First-principles data

DFT-r2SCAN run on Y3PdZn3Ge2 (P-62m) (remark: metallic, and in good metals electrons carry most of the heat) finished: B/G ratio = 1.82, longitudinal wave speed cL = 4.82 km s⁻¹, S-wave velocity VS = 2.71 km s⁻¹, mean sound velocity vm = 3.02 km s⁻¹, θD = 333 K, theoretical minimum κL = 0.78 W/m·K
r²SCAN+U run on Ti3Mn5CaSr7O24 (Cm, monoclinic) finished: ⟨q_Bader⟩(Sr) = 1.62 e, ⟨q_Bader⟩(Ca) = 1.64 e, ⟨q_Bader⟩(Mn) = 2.02 e, ⟨q_Bader⟩(Ti) = 2.37 e, ⟨q_Bader⟩(O) = -1.26 e
DFT-r2SCAN run on Ru5Sc6Sb (Immm, orthorhombic) finished: imaginary part of the dielectric constant due to interband transitions at 0.5 eV = 74, imaginary part of the dielectric constant due to interband transitions at 0.75 eV = 49, imaginary part of the dielectric constant due to interband transitions at 1 eV = 38, imaginary part of the dielectric constant due to interband transitions at 1.25 eV = 28, imaginary part of the dielectric constant due to interband transitions at 1.5 eV = 21, imaginary part of the dielectric constant due to interband transitions at 2 eV = 15
r²SCAN+rVV10 run on TcCsP (P4/nmm, tetragonal) finished: calculated energy band gap = 0.00 eV
DFT-r2SCAN run on Pt5Rh4Fe4 (I4/m, tetragonal) finished: NN Fe–Pt separation = 2.61 Å, NN Fe–Rh separation = 2.64 Å
r²SCAN+rVV10 run on Sb8Se3S9 (P-1, triclinic) finished: bulk modulus B0 = 29 GPa
DFT-r2SCAN run on NpCaBa2O6 (P2_1/c, monoclinic) finished: electron effective mass at 17° from the normal to the bc plane = 10 m0, electron effective mass in a direction tilted 17 degrees from the c axis = 14 m0, electron m* (∥ b) = 15 m0
r²SCAN+rVV10 run on C11H10ClNO2S (P-1, triclinic) finished: calculated V(∂Eg^dir/∂V) = 2.61 eV, bulk modulus = 10.4 GPa
r²SCAN+rVV10 run on C7H4FeN3O2S2 (P-1, triclinic) finished: elastic constant C44 = 4.4 GPa, elastic constant C55 = 5.0 GPa, elastic constant C66 = 3.4 GPa, elastic constant C14 = -1.4 GPa, elastic constant C15 = 1.2 GPa, elastic constant C16 = -2.2 GPa
r²SCAN+rVV10 run on BaSbO2I (Cmcm, orthorhombic) finished: iodine electric field gradient (Vzz) = 8.18 ×10²¹ V/m², I quadrupolar asymmetry parameter ηQ = 0.28, I quadrupolar coupling constant CQ (absolute value) = 136 MHz, maximum iodine nuclear quadrupole resonance (NQR) frequency = 40.2 MHz
DFT-r2SCAN run on Al4MgSr (P6/mmm, hexagonal) finished: ρ × λ (worst axis) = 19.2 ×10⁻¹⁶ Ω m²
DFT-r2SCAN run on CuPtNi2 (I-4m2, tetragonal) finished: magnetic moment per atom = 0.46 μB per atom
DFT-r2SCAN run on Zr2Rh2In (P4/mbm) (remark: metallic, and in good metals electrons carry most of the heat) finished: B/G ratio = 2.88, longitudinal wave speed cL = 5.00 km s⁻¹, S-wave velocity VS = 2.43 km s⁻¹, mean sound velocity vm = 2.74 km s⁻¹, θD = 307 K, theoretical minimum κL = 0.78 W/m·K
DFT-r2SCAN run on Hf4ScS8 (R-3m, rhombohedral) finished: average Bader volume of Sc = 10.5 Å³, average Bader volume of Hf = 12.5 Å³, average Bader volume of S = 26.3 Å³
DFT-r2SCAN run on ZnNi15Co4 (P4/mmm, tetragonal) finished: magnetization = 0.98 T, spin polarisation at the Fermi level = -67 %
DFT-r2SCAN run on CaPd4Si12 (Im-3) finished: average volume per atom = 17.2 Å³ per atom